Compound; Symmetry; Method; Result
4H-SiC:Al ([Al] = 10^20.25 cm⁻³, growth temperature 2000 °C, anion share 1); -; VASP (PBEsol with hybrid band edges); "log10 hole carrier concentration (cm-3) 17.83; log₁₀ of the charge carried by compensating defects in e per cm³ 18.13; supersaturation Δμ 0.104 eV"
Ba2 Ca1 F6; P-3, No. 147; r²SCAN+rVV10; computed electronic band gap 7.67 eV